{"formula": "niobium indium carbide MAX phase(10-10) slab", "sg": "P63/mmc", "case": "terminated by In (out of Nb2In) over 2 Nb (out of Nb2In) and 2 C", "xc": "DFT-r2SCAN", "surface energy [J/m2]": 1.8}